Computed values

wurtzite GaN, complex of Cd substituting for Ga and Sc substituting for Ga, charge 0, spin 1/2, about Cs symmetry, nucleus: Ga with 4 N at 1.93 to 1.95 Å, 1.95 Å from the atom with the most spin, mean of 2 alike | r2SCAN on HSE06 geometries (remark: the isotropic part lacks core polarization; in a test radical the isotropic part was over 25% off the all-electron value) | isotropic ⁶⁹Ga hyperfine coupling a -73.3 MHz | axial ⁶⁹Ga hyperfine coupling b (A∥ = a + 2b) 1.65 MHz
monoclinic Ga2O3, As substituting for Ga, charge +1, spin 1/2, on the Ga site with 4 O at a mean 1.84 Å, about Cs symmetry, nucleus: Ga with 6 O at 1.92 to 2.11 Å, 3.54 Å from the atom with the most spin, mean of 2 alike | DD-PBE0 on HSE06 geometries (remark: this charge is never the stable one; the isotropic part lacks core polarization) | isotropic ⁶⁹Ga hyperfine coupling a 50.5 MHz | axial ⁶⁹Ga hyperfine coupling b (A∥ = a + 2b) 2.19 MHz